orthorhombic Pd5Pt6Zn (space group Immm)
functional: r2SCAN
average imaginary part of the interband relative permittivity (800–2500 nm): 64

Sc2RuAg2 (space group I4/mmm)
functional: r2SCAN
average imaginary part of the interband relative permittivity (800–2500 nm): 33